DFT results

LaGaAl in P-6m2 / r2SCAN / plasma frequency: 3.81 eV / Fermi-surface rms average of vF: 5.19 ×10⁵ m/s / λ × ρ0: 18.2 ×10⁻¹⁶ Ω m² / lowest plasma frequency ωp: 3.35 eV / largest intraband plasma frequency: 4.03 eV / resistivity–mean free path product along the best axis: 16.7 ×10⁻¹⁶ Ω m²